{"formula": "gas-phase reaction Al(N(CH3)2)2(CH3O) → Al(N(CH3)2)(CH3O) + N(CH3)2", "xc": "a collision-limit estimate on CCSD(T)//PBE0-D3(BJ) with Lindemann falloff", "remark": "not checked against measurements", "log10 of an upper bound on the rate constant in s⁻¹ at 300 °C, in 100 Pa of N2": -15.1}